RhBaAs [P213, cubic] was studied in r²SCAN+rVV10, where its As-site Vzz equals 6.36 ×10²¹ V/m², its EFG asymmetry (As) equals 0.00, its As NQCC (absolute value) equals 47.8 MHz and its highest-frequency As NQR line equals 23.9 MHz.
SnBa2Ge [Amm2, orthorhombic] was studied in r2SCAN meta-GGA, where its Sn-site Vzz equals -20.1 ×10²¹ V/m², its EFG asymmetry (Sn) equals 0.73, its Ge-site Vzz equals -11.6 ×10²¹ V/m², its EFG asymmetry (Ge) equals 0.67, its Ge NQCC (absolute value) equals 54.8 MHz and its highest-frequency Ge NQR line equals 8.79 MHz.
BiCa4PO [I4mm, tetragonal] was studied in r2SCAN meta-GGA, where its O-site Vzz equals 1.53 ×10²¹ V/m², its EFG asymmetry (O) equals 0.00, its O NQCC (absolute value) equals 0.949 MHz and its highest-frequency O NQR line equals 0.285 MHz.
Within r2SCAN meta-GGA, Zn2TeS [P-4m2, tetragonal] is found to have a S-site Vzz of -3.58 ×10²¹ V/m², an EFG asymmetry (S) of 0.00, a S NQCC (absolute value) of 6.01 MHz and a highest-frequency S NQR line of 3.00 MHz.
Within r2SCAN meta-GGA, InY2SrO [P4/mmm, tetragonal] is found to have an In-site Vzz of 3.19 ×10²¹ V/m², an EFG asymmetry (In) of 0.00, an In NQCC (absolute value) of 59.6 MHz, a highest-frequency In NQR line of 9.93 MHz, an O-site Vzz of -1.66 ×10²¹ V/m² and an EFG asymmetry (O) of 0.00.
Within r2SCAN meta-GGA, GaNb2B [P63/mmc, hexagonal] is found to have a Nb-site Vzz of 3.62 ×10²¹ V/m², an EFG asymmetry (Nb) of 0.00, a Nb NQCC (absolute value) of 28.0 MHz, a highest-frequency Nb NQR line of 4.67 MHz, a Ga-site Vzz of -13.6 ×10²¹ V/m² and an EFG asymmetry (Ga) of 0.00.
Within r2SCAN meta-GGA, HfCuNaSe3 [Pnma, orthorhombic] is found to have a Na-site Vzz of 0.43 ×10²¹ V/m², an EFG asymmetry (Na) of 0.06, a Na NQCC (absolute value) of 1.09 MHz, a highest-frequency Na NQR line of 0.545 MHz, a Cu-site Vzz of 1.98 ×10²¹ V/m² and an EFG asymmetry (Cu) of 0.19.
Sc3PdLi3O8 [R-3m, rhombohedral] was studied in r2SCAN meta-GGA, where its Li-site Vzz equals 0.087 ×10²¹ V/m², its EFG asymmetry (Li) equals 0.08, its Li NQCC (absolute value) equals 0.084 MHz, its highest-frequency Li NQR line equals 0.042 MHz, its Sc-site Vzz equals 3.28 ×10²¹ V/m² and its EFG asymmetry (Sc) equals 0.31.
C7H4CoO2S [C2/c, monoclinic] was studied in r²SCAN+rVV10, where its Co-site Vzz equals -7.94 ×10²¹ V/m², its EFG asymmetry (Co) equals 0.46, its Co NQCC (absolute value) equals 80.7 MHz, its highest-frequency Co NQR line equals 16.9 MHz, its S-site Vzz equals 17.5 ×10²¹ V/m² and its EFG asymmetry (S) equals 0.33.
Sc4BiTeSe2 [P2/m, monoclinic] was studied in r2SCAN meta-GGA, where its Bi-site Vzz equals -3.69 ×10²¹ V/m², its EFG asymmetry (Bi) equals 0.77, its Bi NQCC (absolute value) equals 37.7 MHz, its highest-frequency Bi NQR line equals 5.97 MHz, its Te-site Vzz equals 5.06 ×10²¹ V/m² and its EFG asymmetry (Te) equals 0.10.
Within r2SCAN meta-GGA, BiZr2Sc2As [I4mm, tetragonal] is found to have a Zr-site Vzz of 1.77 ×10²¹ V/m², an EFG asymmetry (Zr) of 0.67, a Zr NQCC (absolute value) of 7.55 MHz, a highest-frequency Zr NQR line of 2.11 MHz, a Bi-site Vzz of 8.16 ×10²¹ V/m² and an EFG asymmetry (Bi) of 0.00.
Within r2SCAN meta-GGA, Ni5Fe [C2/m, monoclinic] is found to have a Fe-site Vzz of 1.38 ×10²¹ V/m² and an EFG asymmetry (Fe) of 0.17.
TiMn4Al3 [P4/mmm] was studied in r2SCAN meta-GGA, where its Ti-site Vzz equals 1.90 ×10²¹ V/m², its EFG asymmetry (Ti) equals 0.00, its Ti NQCC (absolute value) equals 11.3 MHz and its highest-frequency Ti NQR line equals 2.43 MHz.
Within r2SCAN meta-GGA, Sc4GeN2S [P-6m2, hexagonal] is found to have a Ge-site Vzz of -23.7 ×10²¹ V/m², an EFG asymmetry (Ge) of 0.00, a Ge NQCC (absolute value) of 112 MHz, a highest-frequency Ge NQR line of 18.7 MHz, a N-site Vzz of 0.14 ×10²¹ V/m² and an EFG asymmetry (N) of 0.00.
Within r2SCAN meta-GGA, Ru2CaGeN [Cmcm, orthorhombic] is found to have a N-site Vzz of -2.49 ×10²¹ V/m², an EFG asymmetry (N) of 0.78, a N NQCC (absolute value) of 1.23 MHz and a highest-frequency N NQR line of 1.17 MHz.
C12H22Se2Si2 [P-1] was studied in r²SCAN+rVV10, where its Si-site Vzz equals 6.56 ×10²¹ V/m², its EFG asymmetry (Si) equals 0.03, its Se-site Vzz equals -46.5 ×10²¹ V/m² and its EFG asymmetry (Se) equals 0.86.